* methylated amorphous SiO2 (a model of SiOCH), with 2.8 Si-CH3 and 1.4 OH per nm², reaction O-H* + Hf(NMe2)4 → O-Hf(NMe2)3* + HNMe2 (Hf(NMe2)4 = tetrakis(dimethylamido)hafnium) at a full inhibitor layer of (dimethylamino)trimethylsilane (bound by SiMe3(NMe2) + H* → SiC3H9* + C2H7N; 0.7 per nm²), 1.45 nm² cell: ωB97M-V//r2SCAN+rVV10 (remark: not checked against measurements; one patch of a glass that a learned potential made; the slab may have a lower form; the top may be a constrained point on the way into the layer) transition-state energy (relative to the separated reactants) -0.39 eV
* β-Si3N4(0001) with 6.0 × 10¹⁴ cm⁻² OH and 6.0 × 10¹⁴ cm⁻² NH, reaction O-[C3H9Si]* + MoO2Cl2 → O-MoOCl2(O[C3H9Si])* at a full inhibitor layer of (dimethylamino)trimethylsilane (bound by SiMe3(NMe2) + H* → SiC3H9* + C2H7N; 2.0 per nm²), less one molecule per cell,, 1.50 nm² supercell: HSE06-D3(BJ)//r2SCAN+rVV10 (remark: not checked against measurements; an unconfirmed saddle; the slab has a lower form) transition-state energy (relative to the separated reactants) 1.88 eV, activation barrier (from the adsorbed state) 2.75 eV
* bare Ru(0001) slab, reaction Ru(tmm)(CO)3 → C7H5O3Ru* + H* (by C-H scission; Ru(tmm)(CO)3 = tricarbonyl(trimethylenemethane)ruthenium) at a full inhibitor layer of acetic acid (bound by AcOH → C2H3O2* + ½ H2; 7.6 per nm²), less one molecule per cell,, 1.57 nm² supercell: optB88-vdW//r2SCAN+rVV10 (remark: not checked against measurements) transition-state energy (relative to the separated reactants) 1.74 eV, activation barrier (from the adsorbed state) 2.32 eV, shift of the transition-state energy by the inhibitor (inhibited less uninhibited surface, each at its best site) 4.46 eV, reaction energy (from the separated reactants to the adsorbed products) 1.35 eV
* bare W(110) slab, reaction Ru(EtCp)(dmpd) → C14H19Ru* + H* (by C-H scission; Ru(EtCp)(dmpd) = (2,4-dimethylpentadienyl)(ethylcyclopentadienyl)ruthenium), 1.13 nm² supercell: RPBE//r2SCAN+rVV10 (remark: r2SCAN+rVV10 missed its lab check on barriers; from a constrained structure, not a true saddle) transition-state energy (relative to the separated reactants) 0.87 eV